Computed values

a rutile-based superlattice of TiO2 and GeO2 layered parallel to the (110) plane (alternating 1 and 3 cation planes, zero stress) was studied in GGA-PBEsol (remark: not checked against measurements), where its formation energy from 0.25 rutile TiO2 and 0.75 rutile GeO2 equals 17.4 meV per formula unit.